DFT results

* GeAsSe(001) (Pnna)/BiVO₄(010) (C2/c) heterojunction: r2SCAN+rVV10 with HSE06 band edges valence offset (film less substrate) 1.40 eV, conduction offset (film less substrate) 0.541 eV